We ran HSE06 (relaxed in HSE06) on vacant O site in amorphous InGaZnO4 (realization no. 7 of the 168-atom cell, electron chemical potential at the CBM, atomic reference ½O2) (remark: a learned potential made the glass; not checked against measurements; corrected for the glass's own relaxation) and found that its sum of the lowest formation energy and the long-range migration barrier, charge +2 is 3.42 eV.
When the reaction Al(acac)(CH3)* → Al(acac)* + CH3* on Rh(211) (acac: acetylacetonate) is calculated with rev-vdW-DF2 (remark: this method puts whole depositions too far uphill), the reaction energy with each species adsorbed separately is -0.45 eV.
When L21 Pd2ScAl (J ∥ [10-1] on (111), single crystal, Fuchs-Sondheimer-type diffuse surfaces with p = 0) is calculated with r2SCAN + a Boltzmann size-effect model (remark: not checked against measurements; its bulk resistivity comes from a calculation that missed its lab check; the lattice has imaginary phonons at 295 K in one or more functionals), the thin-film resistivity at 295 K and 5 nm thickness is 35.7 uOhm cm, the thin-film resistivity at 295 K and 10 nm thickness is 27.8 uOhm cm and the thin-film resistivity at 295 K and 20 nm thickness is 24.1 uOhm cm.
We ran DFT-r2SCAN on substitutional N on the O site in amorphous In-Ga-O (In:Ga = 2:1) (charge +1, as N bonded to an O, with O bonded to In at 2.15 Å, In at 2.30 Å, and N bonded to Ga at 1.87 Å, In at 2.17 Å, In at 2.31 Å) (remark: a learned potential made the glass) and found that its d(O–N) is 1.515 Å, its harmonic frequency of the defect's highest localized mode with the host clamped is 788 cm⁻¹, its Bader charge q_Bader of that O is -0.86 e and its Bader charge q_Bader of that N is -0.92 e.